Calculated properties

a freestanding anatase (I41/amd) TiO<sub>2</sub> (110) slab with 10 cation layers (bare) was studied in r²SCAN+rVV10 (remark: not checked against measurements), where its surface stress component parallel to the 5.34 Å lattice vector (positive = tensile) equals -1.31 N/m, its transverse surface stress (90° to the 5.34 Å cell axis, tensile > 0) equals 0.77 N/m and its absolute shear surface stress along the 5.34 Å lattice vector equals 0.94 N/m.